{"compound": "wurtzite GaN", "system": "Si–Cd complex (Si_Ga–Cd_Ga), charge 0, C1 symmetry, local vibrational mode: the highest of 10 found about its light atoms, mainly a stretch of N-Si", "method": "DFT-r2SCAN", "remark": "the defect has a further local mode, which wasn't calculated", "normalized kinetic energy distribution (KED) weight in the mode for a neighboring N atom 1.73 Å away from the defect's Si": 0.70, "fractional contribution of the defect's silicon atom to the kinetic energy of the mode": 0.23, "angle between the c axis and the displacement of the defect Si atom [degrees]": 68}
{"compound": "cubic MgO", "space_group": "Fm-3m", "system": "Sc–B complex (Sc_Mg–B_Mg), charge 0, C1 symmetry, local vibrational mode: the 2nd highest of 2, an asymmetric O-B-O stretch", "method": "DFT-r2SCAN", "fractional contribution of the defect's boron atom to the kinetic energy of the mode": 0.50, "normalized kinetic energy distribution (KED) weight in the mode for a neighboring O atom 1.50 Å away from the defect's B": 0.13, "normalized kinetic energy distribution (KED) weight in the mode for a neighboring O atom 1.47 Å away from the defect's B": 0.08, "fraction of the mode's kinetic energy on a Mg atom 2.50 Å from the defect's B atom": 0.03, "angle of the mode eigenvector to a ⟨110⟩ axis at the defect's boron atom [degrees]": 16}
{"compound": "HfO2", "space_group": "Pca21", "system": "C on O's site next to Mg on Hf's site, charge +2, at a 3-fold site of O, C1 symmetry, local vibrational mode: the highest of 3, mainly a stretch of O-C", "method": "DFT-r2SCAN", "fractional contribution of the defect's carbon atom to the kinetic energy of the mode": 0.61, "normalized kinetic energy distribution (KED) weight in the mode for a neighboring O atom 1.30 Å away from the defect's C": 0.33, "normalized kinetic energy distribution (KED) weight in the mode for a neighboring O atom 1.32 Å away from the defect's C": 0.05}
{"compound": "zinc-blende AlAs", "space_group": "F-43m", "system": "vacancy of As next to interstitial H, charge 0, C2v symmetry, local vibrational mode: the 7th highest of 7, mostly of atoms other than the defect's H, in a phonon gap", "method": "DFT-r2SCAN", "remark": "the cell may be too small; may depend on the cell's size and k-points", "normalized kinetic energy distribution (KED) weight in the mode for a neighboring Al atom 1.83 Å away from the defect's H": 0.19, "normalized kinetic energy distribution (KED) weight in the mode for a neighboring Al atom 1.84 Å away from the defect's H": 0.19, "fractional contribution of a nearby arsenic atom to the kinetic energy of the mode (greater of 2 such contributions)": 0.12, "squared amplitude of the normalized mass-weighted eigenvector on a nearby As atom (smaller value of 2 such atoms)": 0.12}